Calculated properties

compound  space group  case  functional  result
ZrSe2  P63mc  -  rev-vdW-DF2  mean electron mass 0.52 electron masses
LaCuGa(10-10) surface  P-62m, #189  6.1 Å film  r2SCAN+SOC  work function 2.5 eV
Zr2Pd2AlSb  I-42d, #122  -  HSE06  theoretical smallest direct gap 0.842 eV
ScInS3  -  neutral sulfur vacancy (next to 2 In and 1 Sc) in a sheet, 20-atom cell, from the pure elements  SevenNet-0 (machine-learned potential)  defect formation energy 1.9 eV